First-principles data

[GGA-PBEsol] Sc3NiGa2Al3 in P31m, no. 157, mercury at the gallium position (HgGa), 1 out of 6: substitution energy = 0.7 eV
[HISS] (100) AgZnVO4 surface in I-4, no. 82, film thickness 7.6 Å: calculated band gap = 4.6 eV